DFT results

According to DFT (r2SCAN), Co₅Al (Amm2, No. 38) (non-spin-polarized) (remark: doubtful: it includes the strain energy of another functional's geometry) has an E − E(FM start) of 373.4 meV per Co atom.